First-principles data

Calculations on orthorhombic ordered PbS0.5Se0.5 in Amm2 with revPBE (remark: doubtful) yield a conduction-band effective mass of 0.16 m0. Calculations on tetragonal ordered Ge0.5Si2.5N4 in I-4 with r2SCAN meta-GGA yield a total (electronic + ionic) dielectric constant of 9.1. With revPBE+D3(BJ), we obtain for magnesium oxide (MgO) a conduction-band effective mass of 0.36 m0. With r2SCAN meta-GGA, we obtain for tetragonal Ge3Si3TaW2 in I4mm a mean density of states in a window of roughly ±0.2 eV centred on E_F of 0.217 states/eV per atom. With GGA-PBE, we obtain for Cs2Se in Fdd2 (remark: doubtful: it includes the strain energy of another functional's geometry) a ΔE_f of -0.99 eV/atom. Calculations on TiSiO4 in P-3m1 with GW (G₀W₀@PBE) yield a calculated bandgap energy of 5.80 eV. Calculations on AuHgPbAs2 in Cm with PBEsol+D3 yield a mean density of states in a window of roughly ±0.2 eV centred on E_F of 0.330 states/eV per atom. Calculations on Hf3ZrTiN5 in Imm2 with r2SCAN meta-GGA yield a V/N of 11.3 Å3/atom. With GGA-PBE, we obtain for a 2D sheet of tin selenide (SnSe2) a hole effective mass m_h* harmonically averaged over directions of 0.368 m0. With GFN1-xTB (tight binding), we obtain for monoclinic titanium niobium nitride (Ti4NbN5) in C2/m (under biaxial strain of +0.75% in the (100) plane) a V/N of 8.6 Å3/atom. Calculations on Co3Cu2 in Immm (-0.8% uniaxial strain along [100]) with MACE-MPA-0 (machine-learned potential) yield a strain energy per atom of 0.477 meV atom⁻¹ and a uniaxial stress (+ tensile, − compressive) of -1.709 GPa. With PBE0@PBE, we obtain for a sheet of Sn2SSe (on the lattice of Ge2SSe) a valence band maximum below the vacuum level of 4.80 eV. Calculations on antiperovskite ClLi3O with DFT-LDA yield a V/N of 10.9 Å3/atom. With PBE+D3, we obtain for SbAs7 in Pm (+0.5% biaxial strain in the (100) plane) (remark: doubtful) a mean density of states in a window of roughly ±0.2 eV centred on E_F of 0.095 states/eV per atom. With r2SCAN meta-GGA, we obtain for beta-AlLi in Fd-3m a V/N of 15.8 Å3/atom. Calculations on cubic O3SrTi in Pm-3m (-3.6% equibiaxial strain in (110), other strain components zero) with GGA-PBE yield an average distance from each atom to its closest neighbor of 2.071 Å, a shortest center-to-vertex distance in the Sr coordination polyhedron of 2.687 Å and a distance from Sr to its farthest first-shell neighbor of 2.787 Å.